First-principles data

hexagonal Na3Sb [P63/mmc], -0.75% biaxial strain in the (0001) plane
functional: DFT (PBEsol)
length of lattice vector a: 5.264 angstrom
c: 9.447 angstrom
mass density: 2.794 g/cm3
⟨dNN⟩: 3.092 angstrom
shortest Sb–neighbor distance in the first coordination shell: 3.039 angstrom
distance from Sb to its farthest first-shell neighbor: 3.425 angstrom
experimental value: unstrained Na3Sb (Na3As type, P63/mmc): a = 5.355, c = 9.496 Å; unstrained Na3Sb (hexagonal, P63/mmc): density = 2.67 g/cm³ (calculated from crystal structure)